Computed values

[r2SCAN meta-GGA] tetragonal Zr2TiAg2 (I4/mmm): ρ = 7.64 g/cc, formation energy ΔE_cp relative to the most competing phases = 56 meV per atom, cohesion energy = 4.40 eV/atom, N(E_F) = 0.88 per eV per atom
[DFT (PBEsol)] monoclinic thulium oxide (C2/m): ρ = 10.06 g/cc [measured: Tm2O3 (cubic, Ia-3): density 8.77 g/cm³]
[r2SCAN meta-GGA] Ba2Os2Ir2B (Imm2): ρ = 12.08 g/cc, cohesion energy = 5.71 eV/atom, N(E_F) = 0.51 per eV per atom
[r2SCAN meta-GGA] Na2NiSe2 (C2/m): ρ = 3.89 g/cc, formation energy ΔE_cp relative to the most competing phases = 30 meV per atom, cohesion energy = 3.24 eV/atom
[r2SCAN meta-GGA] tetragonal PrFe2Si2 (I4/mmm): ρ = 6.12 g/cc, formation energy ΔE_cp relative to the most competing phases = 9 meV per atom, N(E_F) = 0.30 per eV per atom
[r2SCAN+U] Cs3V7O16 (P1): ρ = 4.11 g/cc, formation energy ΔE_cp relative to the most competing phases = 60 meV per atom
[r2SCAN+rVV10] orthorhombic chromium diphosphide (Pnnm), ISPIN = 1: ρ = 4.56 g/cc, cohesion energy = 3.77 eV/atom, N(E_F) = 0.855 per eV per atom
[DFT (PBE)] cubic Ti4Nb3Sn (Im-3m): ρ = 6.89 g/cc, formation energy ΔE_cp relative to the most competing phases = 76 meV per atom, cohesion energy = 5.73 eV/atom, N(E_F) = 1.70 per eV per atom
[r2SCAN+D4] rhombohedral NH4Cl3 (R3m): ρ = 1.90 g/cc
[r2SCAN+rVV10] rhombohedral Y2Te2Se (R-3m): ρ = 5.33 g/cc, formation energy ΔE_cp relative to the most competing phases = 101 meV per atom, cohesion energy = 5.03 eV/atom
[r2SCAN+rVV10] monoclinic Cu3SeS5 (P21/c): ρ = 4.82 g/cc, formation energy ΔE_cp relative to the most competing phases = 14 meV per atom, cohesion energy = 3.58 eV/atom, N(E_F) = 0.50 per eV per atom
[r2SCAN meta-GGA] SrY2Sc2O7 (I4/mmm): ρ = 4.79 g/cc, formation energy ΔE_cp relative to the most competing phases = 116 meV per atom, cohesion energy = 6.79 eV/atom
[r2SCAN meta-GGA] BaBO2Cl (P21): ρ = 3.75 g/cc, formation energy ΔE_cp relative to the most competing phases = 6 meV per atom, cohesion energy = 5.93 eV/atom
[r2SCAN+D4] rhombohedral LuBiTe2S (R3m): ρ = 7.43 g/cc, formation energy ΔE_cp relative to the most competing phases = 142 meV per atom
[DFT (PBE)] trigonal Cs2RbGdI6 (P31c): ρ = 3.49 g/cc, formation energy ΔE_cp relative to the most competing phases = 3 meV per atom, cohesion energy = 2.91 eV/atom
[r2SCAN+rVV10] monoclinic Li2CdCl4 (Pc): ρ = 2.92 g/cc, formation energy ΔE_cp relative to the most competing phases = 34 meV per atom, cohesion energy = 3.20 eV/atom
[r2SCAN+rVV10] orthorhombic potassium cuprate(III) (Cmcm): ρ = 3.33 g/cc, formation energy ΔE_cp relative to the most competing phases = -66 meV per atom, cohesion energy = 3.87 eV/atom
[DFT (PBE)] K4Fe3F12 (R-3m): ρ = 3.25 g/cc, formation energy ΔE_cp relative to the most competing phases = 6 meV per atom, cohesion energy = 4.17 eV/atom
[r2SCAN meta-GGA] orthorhombic sodium aurate (Pmmm): ρ = 7.86 g/cc, formation energy ΔE_cp relative to the most competing phases = 62 meV per atom, cohesion energy = 3.38 eV/atom
[r2SCAN meta-GGA] orthorhombic Cs3Er2Sb3 (Pmmn): ρ = 5.15 g/cc
[r2SCAN meta-GGA] monoclinic CuNi3O4 (C2/m): ρ = 6.83 g/cc, formation energy ΔE_cp relative to the most competing phases = 18 meV per atom, cohesion energy = 4.70 eV/atom
[r2SCAN meta-GGA] tetragonal lithium aluminum hydride (P-42c): ρ = 0.74 g/cc, cohesion energy = 2.58 eV/atom [measured: LiAlH4 (P21/c): cohesive energy 1472.7 kJ/mol, or 2.5439 eV per atom (standard enthalpy of atomisation at 298 K); LiAlH4 (monoclinic, P21/c): density 0.9 g/cm³]
[r2SCAN+rVV10] NaCu2NbS4 (Ama2): ρ = 3.41 g/cc, formation energy ΔE_cp relative to the most competing phases = 34 meV per atom, cohesion energy = 4.42 eV/atom
[r2SCAN+rVV10] CsGeBr3 (P212121): ρ = 4.22 g/cc, formation energy ΔE_cp relative to the most competing phases = 21 meV per atom, cohesion energy = 3.08 eV/atom